DFT results

When the band of the antisymmetric deformation of CH3 bonded to C (2 modes per cell) at the reacting site after the step Hf-O-H* + ZnEt2 → Hf-O-ZnEt* + C2H6 (earlier: HfCl4 binds at O-H and loses Cl as HCl, then H2O replaces the grafted group's Cl with OH, releasing HCl (three times)) on α-cristobalite SiO₂(101) with a single-silanol density of 4.9 nm⁻² (1.6 nm² cell) is calculated with GGA-PBEsol (remark: not checked against measurements; another conformer than in r2SCAN+rVV10; the product may have lower forms; rough, from few k-points), the per-cell infrared absorption intensity summed over x and y in the surface plane is 7.8 km/mol.

When the band of the bend of SiH bonded to three Si (4 modes per cell) at the reacting site after the step Si-H* + Si(nPr)Cl3 → Si-Si(nPr)Cl2* + HCl on Si(100)-(2×1):H with one H bonded to each Si of every dimer (1.2 nm² cell) is calculated with rev-vdW-DF2 (remark: not checked against measurements; the product may have lower forms), the per-cell infrared absorption intensity for light polarized normal to the surface is 0.3 km/mol.

We ran r2SCAN+rVV10 on the band of the symmetric C-H stretch of CH3 bonded to Si (one mode per cell) at the reacting site before the step Cl* + SiMe3* → SiMe3Cl (earlier: SiMe3Cl dissociates at its bond to Cl) on bare Ru(0001) (1.0 nm² cell) (remark: not checked against measurements) and found that its per-cell infrared absorption intensity for light polarized normal to the surface is 9.8 km/mol.

When the band of the antisymmetric Si-N stretch of NH bonded to two Si (2 modes per cell) at the reacting site before the step N-H* + HfBr4 → N-HfBr3* + HBr on β-Si3N4(0001) with 6.0 NH2 and 6.0 NH per nm² (1.5 nm² cell) is calculated with GGA-PBEsol (remark: not checked against measurements; less sure, as it couples to atoms that were held), the per-cell infrared absorption intensity for light polarized normal to the surface is 4.6 km/mol.